Simulation summary

r2SCAN+rVV10 predicts that the (0 0 1) facet of Bi2C2K2Na2O13Si2 (C2, No. 5) (against: Si) has an ionisation energy I at the semilocal level of 4.45 eV and a semilocal EA of 0.79 eV.